hybrid DFT (HSE06) run on Sr₁₂Tl₆NaCsO₁₆ in P3m1, No. 156 finished: computed band gap E_g = 2.81 eV
an optimally tuned hybrid run on parawollastonite (CaSiO3) in P21/c finished: computed band gap E_g = 8.63 eV